Computed values

Ga$_3$N$_2$As in I-4m2, no. 119
functional: LAK
average DOS within approximately ±0.2 eV of the Fermi level: 0.061 states/eV per atom

MgTa$_2$B$_6$ in P6/mmm, no. 191
functional: GAM
average DOS within approximately ±0.2 eV of the Fermi level: 0.128 states/eV per atom
shear modulus (VRH average): 301.1 GPa
isotropic Young's modulus in the Voigt–Reuss–Hill (VRH) scheme: 678.1 GPa
c$_{11}$: 713.2 GPa
c$_{12}$: 73.06 GPa
c$_{13}$: 147.4 GPa

cupric oxide in R3m, no. 160
functional: MVS
average DOS within approximately ±0.2 eV of the Fermi level: 1.148 states/eV per atom

CoPt$_3$ in P4/nmm, no. 129, on the lattice of CoMn3
functional: HISS
average DOS within approximately ±0.2 eV of the Fermi level: 0.435 states/eV per atom
DOS spin polarization near E$_F$: -27.75 %

SrBaBi in I4/mmm, no. 139, on the lattice of SrBaSb
functional: mTASK
average DOS within approximately ±0.2 eV of the Fermi level: 0.289 states/eV per atom

GaAlNSb in P3m1, no. 156
functional: DFT (r2SCAN)
average DOS within approximately ±0.2 eV of the Fermi level: 0.232 states/eV per atom

ZrVCu$_2$Pb$_4$ in P4mm, no. 99
functional: SOGGA
average DOS within approximately ±0.2 eV of the Fermi level: 0.654 states/eV per atom
DOS spin polarization near E$_F$: 22.22 %
highest spin moment of any atom: 2.246 μ_B

Sr2CuPd3P4 in P-4m2, on the lattice of Sr2CuNi3P4
functional: WC
average DOS within approximately ±0.2 eV of the Fermi level: 0.320 states/eV per atom

Au2Pb in Fm-3m
functional: DFT (r2SCAN)
average DOS within approximately ±0.2 eV of the Fermi level: 0.402 states/eV per atom
average electron speed at the Fermi level: 9.685 10⁵ m/s

NiAg$_4$Al$_5$ in P3m1, no. 156, -3% biaxial strain in the (0001) plane
functional: DFT (r2SCAN)
average DOS within approximately ±0.2 eV of the Fermi level: 0.347 states/eV per atom
strain energy per atom: 17.42 meV atom⁻¹
mean biaxial stress (tension positive): -6.313 GPa

Ru$_3$Ir$_2$Ni$_2$ in R-3m, no. 166, +2% biaxial strain in the (10-10) plane
functional: hybrid DFT (HSE06)
average DOS within approximately ±0.2 eV of the Fermi level: 0.861 states/eV per atom

PtNiAg$_2$Al$_6$ in Amm2, no. 38
functional: HISS
average DOS within approximately ±0.2 eV of the Fermi level: 0.174 states/eV per atom

Al$_4$N$_3$P in R3m, no. 160
functional: hybrid DFT (HSE06)
average DOS within approximately ±0.2 eV of the Fermi level: 0.067 states/eV per atom

MoCo$_3$ in P-6m2, no. 187
functional: WC
average DOS within approximately ±0.2 eV of the Fermi level: 1.138 states/eV per atom
average electron speed at the Fermi level: 2.895 10⁵ m/s
DOS spin polarization near E$_F$: -21.83 %
highest spin moment of any atom: 1.641 μ_B

Hf$_2$Pt$_2$Co$_2$ZnGa in P-4m2, no. 115, +0.75% uniaxial strain along [110]
functional: DFT (r2SCAN)
average DOS within approximately ±0.2 eV of the Fermi level: 0.231 states/eV per atom
DOS spin polarization near E$_F$: 94.94 %
highest spin moment of any atom: 1.477 μ_B

AuSn$_4$InSb$_4$ in P2, no. 3, at 3 GPa
functional: hybrid DFT (HSE06)
average DOS within approximately ±0.2 eV of the Fermi level: 0.416 states/eV per atom

cobalt digermanide in P4$_2$/mnm, no. 136, +2% biaxial strain in the (001) plane
functional: HSEsol+SOC
average DOS within approximately ±0.2 eV of the Fermi level: 0.315 states/eV per atom
strain energy per atom: 7.664 meV atom⁻¹
mean biaxial stress (tension positive): 4.078 GPa

UNiBi$_2$ in P4/nmm, no. 129
functional: BEEF-vdW
remark: not the ground state
average DOS within approximately ±0.2 eV of the Fermi level: 1.235 states/eV per atom
DOS spin polarization near E$_F$: 52.37 %
highest spin moment of any atom: 2.389 μ_B

NiPtAgCuRu$_4$ in Pmm2, no. 25
functional: DFT (PBEsol)
average DOS within approximately ±0.2 eV of the Fermi level: 1.548 states/eV per atom

MgTaCu$_4$ in F-43m, no. 216, +1.5% biaxial strain in the (001) plane
functional: hybrid DFT (HSE06)
average DOS within approximately ±0.2 eV of the Fermi level: 0.459 states/eV per atom

FePdS$_2$ in P-6m2, no. 187, -2% uniaxial strain along [0001]
functional: hybrid DFT (HSE06)
average DOS within approximately ±0.2 eV of the Fermi level: 0.302 states/eV per atom
DOS spin polarization near E$_F$: 45.49 %
highest spin moment of any atom: 2.684 μ_B

Mg$_3$Y$_4$Ag in P4/mmm, no. 123, on the lattice of Mg3La4Ag
functional: DFT (PBEsol)
average DOS within approximately ±0.2 eV of the Fermi level: 1.179 states/eV per atom

YCoIn$_5$ in P4/mmm, no. 123, +2.4% uniaxial strain along [001]
functional: BLYP
average DOS within approximately ±0.2 eV of the Fermi level: 0.467 states/eV per atom
strain energy per atom: 2.762 meV atom⁻¹
σ (uniaxial, tension positive): 1.386 GPa

W6IrRh in Pm-3
functional: rev-vdW-DF2
average DOS within approximately ±0.2 eV of the Fermi level: 1.020 states/eV per atom